DFT results

When the reaction Mo(N(CH3)2)2* → Mo(N(CH3)2)* + N(CH3)2* on Mo/N-terminated β-Mo2N(001) is calculated with r²SCAN+rVV10//rev-vdW-DF2 (remark: this method puts whole depositions too far uphill), the reaction energy with each species adsorbed separately is 1.00 eV.
We ran RPBE//r²SCAN+rVV10 on the etch step *OH + *OH → *O + H2O(g) (H2O forming from OH and a neighbouring OH; once the site has reacted with 2 HCl) on bare NiO(100) (1.38 nm² cell) (remark: not checked against measurements; no Hubbard U; other bonds change too; the initial surface may have a lower form) and found that its E_rxn to the separated products, best site found is 0.15 eV.
We ran rev-vdW-DF2 on the bond scission of adsorbed NH2NH that gives NH2N* and H* on rhodium (211) (remark: not checked against measurements) and found that its reaction energy with each species adsorbed separately is 0.00 eV.
We ran RPBE//r²SCAN+rVV10 on the etch step *RuO + *Cl → RuOCl(g) (the Ru is an adatom, and takes Cl from the terrace) on Ru(0001) with 1.0 Cl/nm² on the terrace (1.01 nm² supercell) (remark: not checked against measurements; a structure isn't fully relaxed) and found that its ΔE_r to the lowest-energy adsorbed product found is -0.24 eV.